Formula; Symmetry; System; Theory; Remark; Unpaired electrons (charge +1); Unpaired electrons (charge -1); Unpaired electrons (charge -2); Unpaired electrons (charge -3)
BaMg3C4O12; R32, no. 155; Ba-site La; r2SCAN with HSE06 band edges; further charges may be stable; 0.00; 0.00; 1; 0.00